r²SCAN gives near-interface V_Al, SiO2 on the polar faces of Al0.25Ga0.75N (Al0.25Ga0.75N side of interface 1 (metal face (0001), against SiO2), 3.1 Å deep, coordinated by 4 N) (remark: one site in one model; shallow levels aren't counted; the defect moves or rebonds away from this site; includes a wider rearrangement of the stack) a stable charge with the Fermi level at the VBM of Al0.25Ga0.75N of 3 e and a stable charge with the Fermi level at the CBM of Al0.25Ga0.75N of -3 e. HISS predicts that interstitial H at the interfaces of Si3N4 on both polar surfaces of Al0.25Ga0.75N (inside the a-Si3N4 film, 0.1 Å from its boundary with nitrogen-face Al0.25Ga0.75N(000-1) (interface no. 2), bonding partners 1 N at net charge +1, 1 Si at net charge -1) (remark: one site in one model; shallow levels aren't counted) has a stable charge with the Fermi level at the VBM of Al0.25Ga0.75N of 1 e and a stable charge with the Fermi level at the CBM of Al0.25Ga0.75N of -1 e.